r2SCAN+rVV10 predicts that ZrGe3O8 [Cmmm] has a bulk modulus of 242 GPa.